Calculated properties

Calculations on the PdNi4Cu4 (0 0 1) surface (I4/mmm) (3.5 Å thick) with optPBE-vdW yield a largest local magnetic moment (spin contribution) of 0.609 Bohr magnetons.

With HISS, we obtain for VCo2Si3 (R3m) an average DOS within approximately ±0.2 eV of the Fermi level of 0.267 states/eV per atom.

With PBEsol, we obtain for the Mg2RhAl3 (10-10) surface (P6_3/mmc) (4.5 Å thick) a work function of 3.91 eV.

Calculations on a neutral Cd vacancy (site 7 of 7) in Cd7HgS7Se (R3m) (48-atom cell, from the pure elements) with LDA (remark: doubtful: it includes the strain energy of another functional's geometry) yield a formation enthalpy of 4.16 eV.

Calculations on Nb2O3 (R-3) with r²SCAN (remark: doubtful: the gap is so narrow that the bands may be inverted) yield a CBM effective mass of 3.76 m_e.

With r²SCAN, we obtain for a neutral Np vacancy in NpN (Fm-3m) (32-atom cell) (remark: doubtful) a net magnetic moment of the simulation cell (spin only) of 48.89 Bohr magnetons.

Calculations on Rb2Li2SeTe (P4mm) with PBEsol yield a lattice parameter along the a axis of 4.727 angstrom, a c of 7.683 angstrom, a theoretical density of 3.786 g cm⁻³, a mean NN distance of 2.986 angstrom and an average distance from Se to its 4 nearest neighbors of 2.711 angstrom.

Calculations on Pb-site Cd in α-PbO (P4/nmm) (substitution level 1/16) with PET-OMat-S (machine-learned potential) (remark: doubtful: it includes the strain energy of another functional's geometry) yield a substitution energy of 0.94 eV.

Calculations on CuAl8 (I4/mmm) with rev-vdW-DF2 yield an average DOS within approximately ±0.2 eV of the Fermi level of 0.318 states/eV per atom.

Calculations on Cu-site Li in La2Pd3CuAl4 (P-4m2) (substitution level 1/4) with r²SCAN yield a lattice parameter along the a axis of 4.423 angstrom, a c of 10.05 angstrom, a mean dopant–neighbour distance over the 4 closest atoms of 2.693 angstrom and an atomic volume change ΔΩ/Ω_0 of 0.650 %.

With r²SCAN, we obtain for a neutral As vacancy (site 2 of 2) in La8As4PSe3 (R-3m) (supercell size: 32 atoms) an average outward relaxation of the first-neighbor shell around the defect of 0.028 angstrom and a displacement d_max of the most displaced host atom of 0.051 angstrom.

With PBEsol, we obtain for As substituting for O in Mg2SiO4 (Fd-3m) (1 in 16) (remark: doubtful) a net magnetic moment of the simulation cell (spin only) of 0.500 Bohr magnetons and a largest local magnetic moment (spin contribution) of 0.161 Bohr magnetons.